First-principles data

crystal & symmetry & case & theory & remark & cell spin magnetic moment [Bohr magnetons] & max. atomic spin moment m$_s$ [Bohr magnetons] \\
\hline
cubic indium oxide & - & Cd at the In position (site 2 of 2), site fraction 1/16 & PBEsol & - & 0.999 & 0.091 \\
ZrSn3S4Se4 & P3m1 & Bi substituting for S (site 1 of 4), 1 in 12 & BLYP & doubtful: the moment doesn't fit the electron count, so bands are partly filled on this k-mesh & 0.746 & 0.152 \\
monoclinic ordered WS$_{1.75}$Se$_{0.25}$ & Pm & Ga at the W position (site 3 of 4), 12.5% Ga-doped & r2SCAN+rVV10 & doubtful & 0.000 & 0.000 \\
normal spinel magnesium orthotitanate & Fd$\bar{3}$m & neutral Mg monovacancy, 28 atoms per supercell & PBE & - & 2 & 0.280 \\
monoclinic ordered In$_{0.5}$Al$_{0.5}$N & Cm & C at the N position (site 2 of 6), site fraction 1/18 & PBE & - & 1 & 0.351 \\
Mo2S3Te & P3m1 & As substituting for Te, 1 in 4 & PBE0 & doubtful & 0.500 & 0.082 \\
double perovskite barium zinc tungstate & - & neutral Ba monovacancy, 40 atoms per supercell & PBE & doubtful: the moment doesn't fit the electron count, so bands are partly filled on this k-mesh & 0.767 & 0.045 \\
rhombohedral ordered ZnS$_{0.8}$Se$_{0.2}$ & R3m & Ga at the Zn position (site 4 of 5), site fraction 1/20 & PBEsol & doubtful: the moment doesn't fit the electron count, so bands are partly filled on this k-mesh & 0.556 & 0.135 \\
ScGe2NbO8 & I-4 & Sb substituting for Ge (site 1 of 2), 1 in 4 & r2SCANh & doubtful & 0.250 & 0.036 \\
rhombohedral zinc sulfide & R3m & Sb at the S position (site 1 of 3), site fraction 1/12 & TPSS & doubtful: the moment doesn't fit the electron count, so bands are partly filled on this k-mesh & 0.556 & 0.140 \\
cubic ordered Sc$_{0.25}$Al$_{0.75}$N & Pm$\bar{3}$m & neutral Al monovacancy, 32 atoms per supercell & r2SCAN & doubtful: the moment doesn't fit the electron count, so bands are partly filled on this k-mesh & 1.354 & 0.125 \\
NaGdO2 & I41/amd & neutral O vacancy, 32-atom cell & PBE & - & 56 & 6.767 \\
tetragonal LuBi$_2$O$_4$Cl & P4/mmm & Ti at the Bi position, 12.5% Ti-doped & LDA & - & 0.925 & 0.611 \\
Al3B2P2As3 & R3m & Si substituting for P (next to 1 B), 1 in 6 & LDA & doubtful & 0.125 & 0.009 \\
diamond cubic Si & Fd-3m & P substituting for Si, 1 in 54 & LDA & doubtful & 0.000 & 0.000 \\
BN & P-6m2 & C substituting for N (site 1 of 2), 4.17% C & rev-vdW-DF2 & - & 0.999 & 0.271 \\